First-principles data

Formula	Symmetry	Method	Remark	Result
LuTiGe	P4/nmm	r²SCAN	metallic, and in good metals electrons carry most of the heat	electronic thermal conductivity by Wiedemann Franz at 300 K 17 W/(m K); bulk over shear modulus 1.55; longitudinal sound speed 4.74 km/s; transverse sound speed 2.79 km/s; mean sound speed 3.09 km/s; Debye temperature 340 K; minimum lattice thermal conductivity 0.78 W/(m K)
Ta5WAs2	Immm	r²SCAN	-	colour CIELAB (L*) 78; colour CIELAB (a*) 1; colour CIELAB (b*) 4; colour CIELAB (C*) 4
Ti$_{5}$Ta$_{4}$Nb$_{2}$	P$\bar{1}$, No. 2	r²SCAN	-	mean Bader charge (Ti) 0.57 e; mean Bader charge (Ta) -0.51 e; mean Bader charge (Nb) -0.42 e
CoGa$_{2}$Cl$_{8}$	C2/c, No. 15	r2SCAN+U+rVV10	-	electrons per atom (filled shells, Co 3d) 7.2; band centre from the valence band top (filled shells, Co 3d) -2.87 eV; electrons per atom (filled shells, Ga 4s) 0.9; band centre from the valence band top (filled shells, Ga 4s) -7.81 eV; electrons per atom (filled shells, Ga 4p) 1.5; electrons per atom (filled shells, Cl 3p) 5.4